Task: estimate the r2SCAN-L result for Ti substituting for Zr in Zr2Ir3PtSi4 (C222) (1 in 6).
Answer: DOS within ~0.4 eV of EF 0.426 states/eV per atom

Q: What does GGA-PBEsol give for the point defect Ag_{Pt} in tetragonal PtAu2Cu4 (I4/mmm, tetragonal) (substitution level 1/4)?
A: The DOS within ~0.4 eV of EF is 0.327 states/eV per atom.